According to vdW-DF-cx, ramsdellite-type TiO<sub>2</sub> (+3% uniaxial deformation along [010]) has a reciprocal of the direction-averaged inverse hole effective mass of 1.536 m_e. In experiments on unstrained TiO2 (anatase, I41/amd), the hole mass is 0.8 m_e (298 K).
At the r²SCAN level, La<sub>2</sub>Zr<sub>2</sub>O<sub>7</sub> (No. 12) (under biaxial strain of +1.5% in the (001) plane) (remark: doubtful) shows a reciprocal of the direction-averaged inverse hole effective mass of 1.757 m_e.
At the PBEsol level, InGa<sub>3</sub>Al<sub>4</sub>N<sub>8</sub> (No. 156) (at 3 gigapascals) shows a reciprocal of the direction-averaged inverse hole effective mass of 0.788 m_e.
According to TASK, alpha-B has a reciprocal of the direction-averaged inverse hole effective mass of 0.246 m_e. Experiment gives B (β-rhombohedral, R-3m) a hole mass of 1.8 m_e.
At the HSE06+D3(BJ) level, C<sub>6</sub>H<sub>6</sub>BrN (No. 11) (at 6 gigapascals) (remark: doubtful) shows a reciprocal of the direction-averaged inverse hole effective mass of 2.391 m_e.
At the r²SCAN level, MnGeO4 (C2/m) shows a reciprocal of the direction-averaged inverse hole effective mass of 2.263 m_e and a largest atomic spin magnetic moment of 2.705 μ_B.
According to rSCAN, CN (No. 58) (at 4 gigapascals) has a reciprocal of the direction-averaged inverse hole effective mass of 0.606 m_e.
According to r²SCAN, KBaP (No. 216) (remark: doubtful) has a reciprocal of the direction-averaged inverse hole effective mass of 1.333 m_e.
At the LDA level, Cs<sub>2</sub>SiH<sub>6</sub> (No. 225) shows a reciprocal of the direction-averaged inverse hole effective mass of 1.512 m_e, a Hill-averaged shear modulus G<sub>H</sub> of 10.32 GPa, a VRH-averaged elastic modulus E of 27.01 GPa, a C<sub>11</sub> of 35.75 GPa and a C<sub>12</sub> of 17.40 GPa.
At the PBEsol level, ordered Al<sub>0.5</sub>Ga<sub>0.5</sub>N (No. 156) shows a reciprocal of the direction-averaged inverse hole effective mass of 0.686 m_e.
According to PBEsol, Au<sub>3</sub>Cu<sub>3</sub>P<sub>2</sub>S<sub>8</sub> (No. 1) (remark: doubtful) has a reciprocal of the direction-averaged inverse hole effective mass of 1.437 m_e.
According to HSE06, NiPtF6 (R-3) (remark: doubtful) has a reciprocal of the direction-averaged inverse hole effective mass of 3.281 m_e.
According to HSE06+D3, C<sub>7</sub>H<sub>5</sub>P (No. 7) (remark: doubtful) has a reciprocal of the direction-averaged inverse hole effective mass of 2.775 m_e.
At the TASK level, PtN<sub>2</sub>O<sub>2</sub> (No. 166) (remark: doubtful) shows a reciprocal of the direction-averaged inverse hole effective mass of 3.488 m_e.
At the HLE16 level, ScB<sub>2</sub>N<sub>3</sub> (No. 38) (remark: doubtful) shows a reciprocal of the direction-averaged inverse hole effective mass of 2.010 m_e.
At the LDA level, C<sub>6</sub>Cl<sub>4</sub>BrNO (No. 4) (remark: doubtful) shows a reciprocal of the direction-averaged inverse hole effective mass of 4.834 m_e.
At the PBEsol level, ordered SrTe<sub>0.5</sub>Se<sub>0.5</sub> (No. 123) shows a reciprocal of the direction-averaged inverse hole effective mass of 0.230 m_e.
According to PBEsol, PtS (P42/mmc) (-1.5% biaxial strain in the (001) plane) has a reciprocal of the direction-averaged inverse hole effective mass of 0.294 m_e, a strain-induced change in total energy of 4.574 meV per atom and an average in-plane stress (tensile positive) of -2.391 GPa.
At the PBEsol level, SnO<sub>2</sub> (No. 14) (remark: doubtful) shows a reciprocal of the direction-averaged inverse hole effective mass of 3.345 m_e.
At the SCAN+rVV10 level, CuAl<sub>3</sub>As<sub>2</sub>Te<sub>2</sub> (No. 115) shows a reciprocal of the direction-averaged inverse hole effective mass of 0.312 m_e.
According to BLYP+D3, delafossite AgInO2 (R-3m) (remark: doubtful) has a reciprocal of the direction-averaged inverse hole effective mass of 1.203 m_e.
According to LDA, ZrMo<sub>2</sub>O<sub>8</sub> (No. 12) has a reciprocal of the direction-averaged inverse hole effective mass of 2.175 m_e.
According to rVV10+SOC, SrGe<sub>2</sub>Te<sub>3</sub> (No. 164) has a reciprocal of the direction-averaged inverse hole effective mass of 0.232 m_e, a Hill-averaged shear modulus G<sub>H</sub> of 27.56 GPa, a VRH-averaged elastic modulus E of 67.67 GPa, a C<sub>11</sub> of 74.25 GPa and a C<sub>12</sub> of 16.88 GPa.
At the r²SCAN level, CaZn<sub>2</sub>O<sub>3</sub> (No. 71) (keeping the SrZn<sub>2</sub>O<sub>3</sub> lattice) (remark: doubtful) shows a reciprocal of the direction-averaged inverse hole effective mass of 1.152 m_e.